Neutral antisite Cu on the Hf sublattice (CuHf) in InCuHfSe3 [Cmcm, orthorhombic] (36-atom host supercell) was studied in HSE06 hybrid DFT, where its computed max. energy gap near EF equals 0.904 eV and its computed HOMO-LUMO gap equals 0.000 eV.